First-principles data

crystal & space group & system & method & remark & result \\
\hline
ordered Hf₂.₅Ti₀.₅CN₂ & P-3m1, No. 164 & neutral Hf vacancy (site 3 of 3), 36-atom cell & HISS & - & electronic DOS in a window of about ±0.4 eV centered on the Fermi energy 0.189 states/eV per atom \\
La4NiPt5Mn2Si8 & Fmm2 & - & N12 & - & electronic DOS in a window of about ±0.4 eV centered on the Fermi energy 0.579 states/eV per atom; spin polarization P close to the Fermi level -1.42 %; largest local magnetic moment (spin contribution) 2.761 μ_B \\
PtRhY & Imma, No. 74 & neutral Rh-on-Pt antisite, 36-atom cell & r²SCAN+SOC & - & electronic DOS in a window of about ±0.4 eV centered on the Fermi energy 0.698 states/eV per atom \\
anti-CdI2-type tantalum hemicarbide & - & Ga dopant on a Ta site, 8.33% Ga & PBEsol & - & electronic DOS in a window of about ±0.4 eV centered on the Fermi energy 0.376 states/eV per atom \\
CaMg2Pt9 & R-3m & neutral Pt vacancy (12-fold site), 36-atom cell & HISS & - & electronic DOS in a window of about ±0.4 eV centered on the Fermi energy 0.421 states/eV per atom \\
CoFeNi₄S₈ & I-4m2, No. 119 & - & r²SCAN+rVV10 & - & electronic DOS in a window of about ±0.4 eV centered on the Fermi energy 0.481 states/eV per atom \\
InPd₄Sb₃ & Imm2, No. 44 & - & vdW-DF-cx & - & electronic DOS in a window of about ±0.4 eV centered on the Fermi energy 0.450 states/eV per atom \\
Al₅MgPt & P4/mmm, No. 123 & neutral Al vacancy (12-fold site), 28-atom cell & r2SCAN & - & electronic DOS in a window of about ±0.4 eV centered on the Fermi energy 0.338 states/eV per atom \\
La5Pb3C & P63/mcm & P substituting for C, 1 in 4 & BEEF-vdW & - & electronic DOS in a window of about ±0.4 eV centered on the Fermi energy 0.853 states/eV per atom \\
LaAuIn & Pnma & - & BEEF-vdW & - & electronic DOS in a window of about ±0.4 eV centered on the Fermi energy 0.781 states/eV per atom \\
U3Fe2NiAl3 & P-62m & - & PBEsol & doubtful & electronic DOS in a window of about ±0.4 eV centered on the Fermi energy 1.633 states/eV per atom; spin polarization P close to the Fermi level 42.27 %; largest local magnetic moment (spin contribution) 1.143 μ_B \\
BaCa3Pd & Pm-3m & - & r²SCAN-L & - & electronic DOS in a window of about ±0.4 eV centered on the Fermi energy 0.888 states/eV per atom \\
P₃Se₂TeY₆ & P-1, No. 2 & - & LDA & - & electronic DOS in a window of about ±0.4 eV centered on the Fermi energy 0.331 states/eV per atom \\
Se₁₀Ta₄W & - & Bi dopant on a Ta site (site 4 of 4) in a sheet, 1 in 8 & PBEsol & - & electronic DOS in a window of about ±0.4 eV centered on the Fermi energy 0.471 states/eV per atom \\
SSb₂SeTe & P1, No. 1 & neutral Te vacancy (site 1 of 3), 30-atom cell & rVV10 & doubtful: it relaxed to a cell whose proportions differ from the given one's by over 8% & electronic DOS in a window of about ±0.4 eV centered on the Fermi energy 0.160 states/eV per atom \\
In₅Sr & P6/mmm, No. 191 & - & BEEF-vdW & doubtful & electronic DOS in a window of about ±0.4 eV centered on the Fermi energy 0.566 states/eV per atom \\
Bi₈Ca₄Ni₃ & P-4m2, No. 115 & neutral Ni vacancy (site 3 of 3), 30-atom cell & HISS & - & electronic DOS in a window of about ±0.4 eV centered on the Fermi energy 0.459 states/eV per atom \\
AmCO₅Rb & P6₃/mmc, No. 194 & neutral O vacancy (4-fold site), 48-atom cell & r2SCAN & doubtful & electronic DOS in a window of about ±0.4 eV centered on the Fermi energy 0.359 states/eV per atom; spin polarization P close to the Fermi level 100 % \\
HfZr2Ti5N8 & R3m & - & PBEsol & - & electronic DOS in a window of about ±0.4 eV centered on the Fermi energy 0.387 states/eV per atom \\
Ag₃GaY₄ & R-3m, No. 166 & neutral Y vacancy (next to 7 Ag and 1 Ga), 32-atom cell & r2SCAN & - & electronic DOS in a window of about ±0.4 eV centered on the Fermi energy 0.692 states/eV per atom \\
C₂N₃Zr₅ & I4/mmm, No. 139 & - & r2SCAN & - & electronic DOS in a window of about ±0.4 eV centered on the Fermi energy 0.260 states/eV per atom \\
InPb₃Zr₅ & P6₃/mcm, No. 193 & Hg dopant on an In site, 1 in 4 & LDA & - & electronic DOS in a window of about ±0.4 eV centered on the Fermi energy 0.728 states/eV per atom \\
MgY3Sc3Se8 & R-3m & neutral Sc interstitial, 30-atom cell & LDA & - & electronic DOS in a window of about ±0.4 eV centered on the Fermi energy 0.478 states/eV per atom \\
Hf₄Ni₃P₈ & P-4m2, No. 115 & - & rev-vdW-DF2 & - & electronic DOS in a window of about ±0.4 eV centered on the Fermi energy 0.413 states/eV per atom \\